Calculated properties

- Ba3Ru4Ga4 in I-43m: DFT (r2SCAN) bulk modulus 71 GPa
- Sr2La4Sb3O2 in I4/mmm: r2SCAN+rVV10 principal EFG component V_zz at the Sr site -5.96 ×10²¹ V/m², η of the EFG at Sr 0.00, magnitude of C_Q(Sr) 44.0 MHz, position of the highest-frequency peak in the strontium NQR spectrum 7.33 MHz, principal EFG component V_zz at the La site -11.5 ×10²¹ V/m², η of the EFG at La 0.42
- Ni3AgO in Pm-3m: DFT (r2SCAN) atomic volume 11 Å3/atom
- VWN in P4/nmm: DFT (r2SCAN) magnitude of C_Q(N) 0.083 MHz, position of the highest-frequency peak in the nitrogen NQR spectrum 0.062 MHz